## Ti$_2$AlN (P6$_3$/mmc), Sn substitutional on N (SnN)
r2SCAN results
net Bader charge of tin: -1.10 e
local magnetic moment on Sn: 0 Bohr magnetons
relaxation volume ΔV$_{rel}$: 28.6 Å3
nearest Sn–Ti separation: 2.42 angstrom
nearest Sn–N separation: 3.04 angstrom

## AlN (P6$_3$mc), (10$\bar{1}$0) cleavage with Sn replacing Al atoms at the fracture plane, wurtzite structure, 1.62 Sn per nm² or 1 per 4 primitive cells of the plane, neutral cell, cut between atomic planes 1.79 Å apart, with Al and N outermost on both sides, with Sn in the crystal before cleaving
r2SCAN results
net Bader charge of tin: 1.54 e
nearest Sn–N separation: 2.108 angstrom
local magnetic moment on Sn: 0.18 Bohr magnetons
expansion perpendicular to the sheet: 0.09 angstrom

## additional tin atom in the amorphous ZrO$_2$ matrix, charge +4, mean over cells
r2SCAN results
remark: a learned potential made the glass; a saddle is unconfirmed
Sn Bader charge, transition-state configuration of migration: 2.50 e
total spin magnetic moment at the top of the migration barrier: 0.0 Bohr magnetons
nearest-neighbour distance of Sn at the migration saddle point: 1.95 angstrom
host strain energy at the saddle point of the hop: 9.80 eV

## TiSi$_2$ (Cmcm), vacancy-assisted Sn migration, on Si's site, paired with a vacancy of Si, axes a < c < b
r2SCAN results
Bader charge of Sn in the lowest-energy configuration: -0.14 e
local magnetic moment on Sn in the most stable configuration: 0 Bohr magnetons
defect-induced volume change upon relaxation, lowest-energy state: 4.3 Å3
minimum Sn-Si distance in the ground state: 2.63 angstrom
minimum Sn-Ti distance in the ground state: 2.68 angstrom